Computed values

r²SCAN predicts that YRhGa [Pnma] has a B$_0$ of 118 GPa.

r²SCAN predicts that the (001) face of CaPd$_2$Au$_4$ [I4/mmm] (slab: large) has an O adsorption energy (r2SCAN) of 1.32 eV.

r²SCAN predicts that tetragonal lanthanum niobate has a magnetic moment of 0.00 μB/atom.

r²SCAN, against HSE06's band edges predicts that a $\mathrm{N_{i}}$ center in anosovite-type tantalum(V) nitride has a donor transition level below the conduction band minimum of 1.21 eV, an acceptor level position above E$_v$ of 2.14 eV and a deepest defect level measured from the nearest band edge of 1.02 eV.